Simulation summary

[PET-OMat-S+D3(BJ) (machine-learned potential)] rhombohedral MoSeTe (#160), biaxial ε_∥ = -1.2%, (0001) plane: strain energy per atom = 3.520 meV per atom, ⟨σ_∥⟩ (tension positive) = -2.285 GPa
[rigid-ion Morse (force field)] ilmenite magnesium metastannate, biaxial ε_∥ = -0.5%, (0001) plane: strain energy per atom = 0.613 meV per atom, ⟨σ_∥⟩ (tension positive) = -1.755 GPa